## tetragonal ordered GaP0.75As0.25 in P-4m2
DFT (PBEsol) results
static dielectric constant: 13.4